Q: What does an optimally tuned hybrid with spin-orbit coupling give for ordered Ga<sub>0.75</sub>Al<sub>0.25</sub>P (I-42m)?
A: The theoretical VBM–CBM gap is 2.39 eV.

Task: estimate the DD-RSH-CAM with spin-orbit coupling result for LuBi3O6 (R-3).
Answer: theoretical VBM–CBM gap 4.08 eV

Q: What does r²SCAN give for La2Rh4Zn3 (Cmce)?
A: The theoretical VBM–CBM gap is 0.00 eV.

Task: estimate the DD-RSH-CAM with spin-orbit coupling result for CdMg<sub>2</sub>SeS<sub>2</sub> (Cmc2<sub>1</sub>).
Answer: theoretical VBM–CBM gap 4.20 eV

Task: estimate the r²SCAN result for Zr4RuPd (P4/mmm).
Answer: theoretical VBM–CBM gap 0.00 eV

Task: estimate the DD-RSH-CAM with spin-orbit coupling result for MgCsI<sub>3</sub> (P6<sub>3</sub>/mmc).
Answer: theoretical VBM–CBM gap 5.14 eV
In experiments on it, the band gap is 4.8 eV (CsNiCl3 type, approximate value).

Task: estimate the r²SCAN+rVV10 result for Cs<sub>4</sub>SeCl<sub>2</sub> (I4<sub>1</sub>/amd).
Answer: theoretical VBM–CBM gap 2.12 eV

Q: What does HSE06 give for Zr<sub>3</sub>Pr<sub>2</sub>O<sub>8</sub>Cl<sub>2</sub> (Pbcn) (remark: 4f levels left out)?
A: The theoretical VBM–CBM gap is 5.86 eV.

Q: What does r²SCAN+rVV10 give for RhBiSe (P2<sub>1</sub>3)?
A: The theoretical VBM–CBM gap is 0.45 eV.

Task: estimate the r²SCANh result for Ta3N5 (Cmcm).
Answer: theoretical VBM–CBM gap 2.23 eV

Task: estimate the HSE06 result for CuYCa (Cmcm).
Answer: theoretical VBM–CBM gap 0.00 eV

Task: estimate the an optimally tuned hybrid with spin-orbit coupling result for pyrochlore Sn<sub>2</sub>La<sub>2</sub>O<sub>7</sub>.
Answer: theoretical VBM–CBM gap 5.03 eV
When it is measured, the optical gap is 3.93 eV (cubic, hydrothermal powder, 13 nm crystallites, from absorption edge, UV-vis diffuse reflectance).

Q: What does BEEF-vdW give for Ga<sub>2</sub>CuGd (Cmcm)?
A: The theoretical VBM–CBM gap is 0.00 eV.

Q: What does r²SCAN give for Cu<sub>8</sub>AuB<sub>7</sub>C<sub>32</sub>N<sub>32</sub> (P-42m)?
A: The theoretical VBM–CBM gap is 1.62 eV.

Task: estimate the DD-RSH-CAM with spin-orbit coupling result for BiInO3 (Pna21).
Answer: theoretical VBM–CBM gap 4.40 eV

Task: estimate the r²SCAN result for Hf3P (I-4).
Answer: theoretical VBM–CBM gap 0.00 eV

Task: estimate the r²SCAN+rVV10 result for RaBa(O2)2 (Cmmm).
Answer: theoretical VBM–CBM gap 2.77 eV

Task: estimate the r²SCAN+rVV10 result for ScNdSb (I4/mmm) (remark: 4f levels left out).
Answer: theoretical VBM–CBM gap 0.00 eV

Q: What does HSE06 give for Ge<sub>2</sub>Te<sub>3</sub> (C2/m)?
A: The theoretical VBM–CBM gap is 1.15 eV.

Task: estimate the DD-r²SCANH with spin-orbit coupling result for AgMoO2(AsO4) (P212121).
Answer: theoretical VBM–CBM gap 4.06 eV

Q: What does HSE06 give for W<sub>8</sub>TiAl<sub>15</sub>O<sub>48</sub> (P312)?
A: The theoretical VBM–CBM gap is 1.11 eV.

Q: What does HSE06 give for PtCuSbS<sub>3</sub> (P2<sub>1</sub>2<sub>1</sub>2<sub>1</sub>)?
A: The theoretical VBM–CBM gap is 1.54 eV.

Q: What does r²SCAN0 give for Y16PdAl15O48 (P-1)?
A: The theoretical VBM–CBM gap is 3.50 eV.

Q: What does HSE06 give for In<sub>2</sub>Sr<sub>2</sub>O<sub>5</sub> (Pnma)?
A: The theoretical VBM–CBM gap is 2.35 eV.

Task: estimate the evGW0 result for Zn2GaO2N (Cmc21).
Answer: theoretical VBM–CBM gap 3.06 eV

Task: estimate the r²SCAN result for spinel Al<sub>2</sub>CdO<sub>4</sub>.
Answer: theoretical VBM–CBM gap 3.42 eV

Task: estimate the HSE06 result for SnZrF<sub>6</sub> (P2/c).
Answer: theoretical VBM–CBM gap 5.03 eV

Task: estimate the r²SCAN result for SnInAg<sub>5</sub> (C2/c).
Answer: theoretical VBM–CBM gap 0.00 eV

Q: What does HSE06 give for BaGa2GeS6 (P1)?
A: The theoretical VBM–CBM gap is 3.77 eV.
In experiments on BaGa2GeS6 (trigonal, R3), the band gap is 3.26 eV.

Q: What does HSE06 give for Hg<sub>2</sub>CuBS<sub>4</sub> (I-42m)?
A: The theoretical VBM–CBM gap is 1.40 eV.

Q: What does r²SCAN give for BaNi2Cu3 (P6/mmm)?
A: The theoretical VBM–CBM gap is 0.00 eV.

Q: What does HSE06 give for ScSbS<sub>3</sub> (Pnma)?
A: The theoretical VBM–CBM gap is 2.20 eV.